| Compound | Symmetry | System | Method | ΔE_RPA (top − best non-top site) for F adsorption [eV] |
|---|---|---|---|---|
| TaHfB2 | Amm2 | (001) face, sites: 2 | the study of adsorption in the RPA (on RPBE's orbitals and structures) | 0.28 |